Calculated properties

| Crystal | System | Functional | Remark | Result |
|---|---|---|---|---|
| a-In–Ga–Zn–O with cation ratio In:Ga:Zn = 3:1:1 | O atom (neighbours In at 2.09 Å (which has 5 O), In at 2.14 Å (5 O), Zn at 2.21 Å (4 O), In at 2.21 Å (5 O); 2.48 Å from the defect) at an O vacancy with one H 2.9 Å away (charge -1; as H on metal; the missing O was bonded to 2 In, 1 Ga and 1 Zn; the metals nearest to the vacant site are Ga at 1.4 Å, In at 2.0 Å, In at 2.2 Å, Zn at 2.4 Å and Ga at 3.2 Å) | LAK on r2SCAN geometries | such values missed their lab check; a learned potential made the glass; the structure isn't a minimum in HSE06; it may ionize in a larger cell; metals trap two of the electrons, and in HSE06 such forms are almost never as stable as charge +1 | ¹⁷O QCC (C_Q) 3.05 MHz; η (EFG) 0.60 |
| amorphous In-Ga-O with In:Ga = 1:5 | O atom (bonded to 1 In and 2 Ga at 1.88 to 2.10 Å), undefected host, quenched structure no. 3 | HSE06 on r2SCAN geometries | such values missed their lab check; a learned potential made the glass | ¹⁷O QCC (C_Q) 6.95 MHz |
| amorphous In-Ga-O with In:Ga = 1:2 | O atom (bonded to 1 In and 2 Ga; 3.13 Å from the defect) at interstitial H (charge -1; as a hydroxyl; nearest metals Ga at 2.5 Å, Ga at 2.6 Å, In at 2.6 Å, Ga at 2.8 Å and In at 2.8 Å) | LAK on r2SCAN geometries | such values missed their lab check; a learned potential made the glass; metals trap two of the electrons, and in HSE06 such forms are almost never as stable as charge +1; includes a lasting rearrangement of the glass | ¹⁷O QCC (C_Q) 4.32 MHz |
| amorphous In-Ga-Zn oxide (In:Ga:Zn = 3:2:1) | O atom (bonded to 4 In at 2.15 to 2.30 Å), defect-free, quenched sample 7 | HSE06 on r2SCAN geometries | such values missed their lab check; a learned potential made the glass | ¹⁷O QCC (C_Q) -2.48 MHz |
| a-In–Ga–Zn–O with cation ratio In:Ga:Zn = 1:4:1 | O atom (bonded to 3 Ga at 1.81 to 1.97 Å), undefected host, quenched structure no. 3 | r2SCAN meta-GGA | such values missed their lab check; a learned potential made the glass | ¹⁷O QCC (C_Q) 3.63 MHz; η (EFG) 0.12 |
| a-In–Ga–Zn–O with cation ratio In:Ga:Zn = 4:1:1 | O atom (bonded to 2 In and 1 Ga; to 3 In and 1 Ga without the defect; 3.41 Å from the defect) at an O vacancy (charge +2; the missing O was bonded to 3 In and 2 Zn; nearest metals In at 2.3 Å, Zn at 2.5 Å, In at 2.5 Å, Zn at 2.5 Å and In at 2.6 Å) | r2SCAN meta-GGA | such values missed their lab check; a learned potential made the glass; includes a lasting rearrangement of the glass | ¹⁷O QCC (C_Q) -3.17 MHz; η (EFG) 0.73 |
| amorphous In-Ga-Zn oxide (In:Ga:Zn = 2:1:2) | O atom (bonded to 2 In and 1 Ga at 1.83 to 2.15 Å) (the higher in coupling of 2 such), defect-free, quenched sample 7 | HSE06 on r2SCAN geometries | such values missed their lab check; a learned potential made the glass | ¹⁷O QCC (C_Q) 5.91 MHz |
| amorphous In-Ga-O with In:Ga = 2:1 | O atom (neighbours Ga at 1.84 Å (which has 3 O), In at 2.09 Å (5 O), In at 2.13 Å (6 O); 3.39 Å from the defect) at an O vacancy holding one H (charge -1; as H on metal; the missing O was bonded to 2 In and 2 Ga; nearest metals In at 1.9 Å, Ga at 1.9 Å, Ga at 2.1 Å, In at 2.6 Å and Ga at 3.5 Å) | HSE06 on r2SCAN geometries | such values missed their lab check; a learned potential made the glass; metals trap two of the electrons, and in HSE06 such forms are almost never as stable as charge +1 | ¹⁷O QCC (C_Q) 4.67 MHz; η (EFG) 0.08 |
| amorphous In-Zn oxide (In:Zn = 1:3) | O atom (bonded to 3 Zn; 3.10 Å from the defect) at an O vacancy with one H 3.4 Å away (charge -1; as H on metal; the missing O was bonded to 4 Zn; the metals nearest to the vacant site are In at 1.8 Å, Zn at 1.9 Å, Zn at 1.9 Å, Zn at 2.7 Å and Zn at 3.1 Å) | r2SCAN meta-GGA | such values missed their lab check; a learned potential made the glass; it may ionize in a larger cell; metals trap two of the electrons, and in HSE06 such forms are almost never as stable as charge +1 | ¹⁷O QCC (C_Q) 3.55 MHz; η (EFG) 0.29 |
| a-In–Ga–Zn–O with cation ratio In:Ga:Zn = 2:3:1 | O atom (bonded to 3 In and 1 Zn at 1.97 to 2.36 Å), undefected host, quenched structure no. 6 | HSE06 on r2SCAN geometries | such values missed their lab check; a learned potential made the glass | ¹⁷O QCC (C_Q) -1.68 MHz |
| amorphous In-Zn-O with In:Zn = 5:1 | O atom (bonded to 4 In; 3.35 Å from the defect) at interstitial H (charge -1; as H on metal; nearest metals In at 1.9 Å, In at 1.9 Å, In at 3.2 Å, In at 3.2 Å and In at 3.5 Å) | LAK on r2SCAN geometries | such values missed their lab check; a learned potential made the glass; usually not the lowest form at this charge; includes a lasting rearrangement of the glass | ¹⁷O QCC (C_Q) 3.79 MHz |
| amorphous In-Zn-O with In:Zn = 2:1 | O atom (bonded to 3 In and 1 Zn; 2.84 Å from the defect) at interstitial H (charge +1; as a hydroxyl; nearest metals In at 2.6 Å, In at 2.7 Å, In at 2.8 Å, In at 2.9 Å and In at 3.0 Å) | LAK on r2SCAN geometries | such values missed their lab check; a learned potential made the glass; the sign means little, as η is near 1 | ¹⁷O QCC (C_Q) -2.95 MHz |
| amorphous Ga-Zn oxide (Ga:Zn = 1:5) | O atom (bonded to 1 Ga and 3 Zn; 2.73 Å from the defect) at an O vacancy (charge 0; the missing O was bonded to 5 Zn; nearest metals Zn at 1.9 Å, Zn at 2.0 Å, Zn at 2.1 Å, Zn at 2.4 Å and Zn at 2.6 Å) | LAK on r2SCAN geometries | such values missed their lab check; a learned potential made the glass | ¹⁷O QCC (C_Q) -3.01 MHz |
| amorphous In-Ga-O with In:Ga = 3:1 | O atom (bonded to 3 In; 2.54 Å from the defect) at an O vacancy with one H 2.3 Å away (charge -1; as H on metal; the missing O was bonded to 4 In; the metals nearest to the vacant site are Ga at 1.6 Å, In at 2.2 Å, In at 2.3 Å, In at 2.6 Å and In at 3.7 Å) | r2SCAN meta-GGA | such values missed their lab check; a learned potential made the glass; it may ionize in a larger cell; metals trap two of the electrons, and in HSE06 such forms are almost never as stable as charge +1 | ¹⁷O QCC (C_Q) 4.87 MHz; η (EFG) 0.27 |
| amorphous In-Zn-O with In:Zn = 1:2 | O atom (bonded to 1 In and 3 Zn; 3.78 Å from the defect) at an O vacancy (charge +2; the missing O was bonded to 4 Zn; nearest metals Zn at 2.0 Å, Zn at 2.1 Å, Zn at 2.3 Å, Zn at 2.5 Å and Zn at 3.5 Å) | HSE06 on r2SCAN geometries | such values missed their lab check; a learned potential made the glass; includes a lasting rearrangement of the glass | ¹⁷O QCC (C_Q) -3.20 MHz |
| amorphous Ga-Zn-O with Ga:Zn = 5:1 | O atom (bonded to 3 Ga; 2.92 Å from the defect) at interstitial H (charge -1; as H on metal; nearest metals Ga at 1.7 Å, Zn at 1.7 Å, Ga at 3.0 Å, Ga at 3.1 Å and Ga at 3.2 Å) | HSE06 on r2SCAN geometries | such values missed their lab check; a learned potential made the glass; usually not the lowest form at this charge; includes a lasting rearrangement of the glass | ¹⁷O QCC (C_Q) 5.80 MHz |